## Ag6GeSO8 (space group I4_1/amd, tetragonal)
HSE06 results
theoretical minimum direct band gap: 0.791 eV